Computed values

formula & space group & theory & remark & mean distance from Os to its 6 nearest neighbours [Å] \\
\hline
SrOs2O6 & P-31m & PBEsol & doubtful & 1.953 \\